First-principles data

LaScB2O6 (space group R-3) was studied in r²SCAN (remark: doubtful), where its me* equals 5.16 m0.
Cd₂S₃SeZn₂ (space group P3m1, #156) was studied in MACE-MPA-0 (machine-learned potential), where its lowest zone-center optical phonon frequency (negative if imaginary) equals 18.40 cm⁻¹.
Within MEAM (force field), MnFe (space group P4/nmm) (+1.5% biaxial strain in the (001) plane) is found to have an atomic volume of 12.2 Å³/atom.
GeSi (space group Pmna, #53) (shear strain of +4.5% between the [100] and [010] directions) was studied in MACE-MPA-0 (machine-learned potential), where its lowest zone-center optical phonon frequency (negative if imaginary) equals 86.89 cm⁻¹.